r2SCAN+rVV10 predicts that TiHfAu (P-3m1) (on the lattice of TiNbAu) has a density of electronic states g(E) within roughly 0.2 eV on either side of the Fermi level of 1.106 states/eV per atom.
LDA predicts that Pd2W (#71) has a density of electronic states g(E) within roughly 0.2 eV on either side of the Fermi level of 0.590 states/eV per atom and a mean Fermi speed of 4.884 10⁵ m/s.
LDA gives VS2 (#186) a density of electronic states g(E) within roughly 0.2 eV on either side of the Fermi level of 0.843 states/eV per atom and a largest local magnetic moment (spin contribution) of 0.000 μ_B.
r²SCAN gives Pd3Zr2Si (#166) a density of electronic states g(E) within roughly 0.2 eV on either side of the Fermi level of 1.343 states/eV per atom, a directionally averaged bare plasma frequency of 3.078 eV, an intraband plasma energy for polarisation parallel to the basal plane of 3.111 eV, a c-axis Drude plasma frequency of 3.012 eV, a ρ_0λ averaged over transport directions of 12.16 10⁻¹⁶ Ω m² and a (ρλ)_ab of 11.86 10⁻¹⁶ Ω m².
AM05 predicts that Al2CuTi3 (#156) has a density of electronic states g(E) within roughly 0.2 eV on either side of the Fermi level of 0.979 states/eV per atom.
TM gives PtRhFeV (#47) (under uniaxial strain of +1% in the [001] direction) (remark: doubtful) a density of electronic states g(E) within roughly 0.2 eV on either side of the Fermi level of 0.514 states/eV per atom, a mean Fermi speed of 3.700 10⁵ m/s, a spin polarisation near the Fermi level of -73.39 % and a largest local magnetic moment (spin contribution) of 2.763 μ_B.
r2SCAN-L predicts that RhPt2Sn (P4/mmm) (+2.4% uniaxial strain along [110]) has a density of electronic states g(E) within roughly 0.2 eV on either side of the Fermi level of 0.690 states/eV per atom and a mean Fermi speed of 2.811 10⁵ m/s.
LAK predicts that TaAl (P21/m) has a density of electronic states g(E) within roughly 0.2 eV on either side of the Fermi level of 0.410 states/eV per atom and a mean Fermi speed of 4.883 10⁵ m/s.